First-principles data

We ran r2SCAN meta-GGA on the Si2Ta2W (1 0 0) surface (P4/mbm) (film 13.1 angstroms in thickness) and found that its vacuum work function is 4.52 eV.
We ran HSE12 on La2AgCu (Pmn21) and found that its density of electronic states g(E) within roughly 0.2 eV on either side of the Fermi level is 0.457 states/eV per atom.
We ran HISS on the (11-20) surface of AuSn2Sb (R-3m) (8.4 Å film) (remark: doubtful: it includes the strain energy of another functional's geometry) and found that its E_surf is 0.49 J/m².
We ran HSE06 hybrid DFT on N substituting for O in CoB2SnO6 (R-3) (1 in 18) and found that its computed energy gap between occupied and unoccupied states is 2.595 eV, its net spin magnetization integrated over the cell is 10 Bohr magnetons and its highest spin moment of any atom is 2.813 Bohr magnetons.